Crystal	System	Functional	Remark	Electron-impact ionization rate constant (Maxwellian EEDF, Te = 2 eV) [m³/s]	Electron-impact ionization rate constant (Maxwellian EEDF, Te = 3 eV) [m³/s]	Electron-impact ionization rate constant (Maxwellian EEDF, Te = 5 eV) [m³/s]	Electron-impact ionization rate constant (Maxwellian EEDF, Te = 10 eV) [m³/s]
gaseous ZnEtCl	name: chloro(ethyl)zinc	binary-encounter-Bethe (BEB) theory on G0W0 levels//ωB97X-D3(BJ)	not checked against measurements	2.5e-16	2.3e-15	1.6e-14	8.4e-14
gaseous SiCl2(SMe)	name: dichloro(methanethiolato)silicon	binary-encounter-Bethe (BEB) theory on G0W0 levels//ωB97X-D3(BJ)	not checked against measurements	5.2e-16	4e-15	2.6e-14	1.3e-13